Simulation summary

formula	system	method	result
monoclinic (P21/c) Hf0.5Zr0.5O2 with Sm on 6.25% of the cation sites and compensating vacancies on 1.56% of the O sites	stress-free, one quasi-random Hf15Zr15Sm2O63 cell	r2SCAN+rVV10	average dynamical charge of Sm, Born (transverse) 4.01 e; average dynamical charge of Hf, Born (transverse) 5.14 e; average dynamical charge of Zr, Born (transverse) 5.23 e; average dynamical charge of O, Born (transverse) -2.60 e
vacancy-compensated Sm-doped ZrO2 (monoclinic, P21/c) with 12.5% Sm on cation sites and 3.12% vacancies on O sites	relaxed lattice parameters and positions (zero stress), one Zr28Sm4O62 SQS, no configurational averaging	r2SCAN+rVV10	average dynamical charge of Sm, Born (transverse) 4.07 e; average dynamical charge of Zr, Born (transverse) 5.24 e; average dynamical charge of O, Born (transverse) -2.63 e